Crystal, Symmetry, System, Theory, Remark, Result
Rb2PdI6, I4/m, -, BLYP, doubtful: it includes the strain energy of another functional's geometry, formation energy -0.8 eV per atom
Ti₂WMn₃, "P4/mmm, no. 123", "neutral V_{Mn} center (8-fold site), supercell of 24 atoms", PBEsol+DMFT, -, largest lasting moment of a d shell in the paramagnet 1.004 μB; largest instantaneous moment of a d shell 2.186 μB
CdHg₂S₂Se, "C2, no. 5", "neutral V_{Se} center, 24-atom cell, μi = μi(pure element)", SCAN+rVV10, doubtful: it includes the strain energy of another functional's geometry, formation energy 1.2 eV
CaCuZnAl, "R3m, no. 160", "neutral V_{Ca} center, 32-atom cell, μi = μi(pure element)", DFT (PBEsol), -, formation energy 2.6 eV
EuAgP, P63/mmc, "neutral Eu vacancy, 24-atom cell", DFT (PBEsol), -, spin polarisation near the Fermi level 97.86 %; net spin moment of the cell 47.19 μB; largest spin moment on one atom 6.724 μB
PbHfO₃, "R3m, no. 160", "neutral V_{O} center, 35-atom cell, μi = μi(pure element)", AM05, doubtful: it includes the strain energy of another functional's geometry, formation energy 5.2 eV
V₁₀Mo, "C2/m, no. 12", "(100) surface plane, slab thickness = 10.6 Å", DFT-LDA, -, work function 3.9 eV
Mg2ZrRh4Ge, P4/mmm, "Hf substituting for Zr, 1 in 4", DFT (PBEsol), -, substitution energy -0.3 eV
Ta₂AuAl, "P4/mmm, no. 123", "In_{Al} center, 1/8 substitution", r2SCAN meta-GGA, -, density of states within about 0.4 eV of the Fermi level 0.529 states/eV per atom
Li2CoSnS4, Pc, "neutral Sn-on-Li antisite (site 1 of 2), 32-atom cell", r2SCAN meta-GGA, -, net spin moment of the cell 11 μB; largest spin moment on one atom 2.358 μB
Ti₂TaZn₆, "P6/mmm, no. 191", "neutral V_{Ti} center, 27-atom cell, μi = μi(pure element)", MACE-MPA-0 (machine-learned potential), -, formation energy 1.7 eV
La5GeSi2, Fmmm, "neutral La vacancy (14-fold site), 32-atom cell, from the pure elements", r2SCAN meta-GGA, -, formation energy 0.6 eV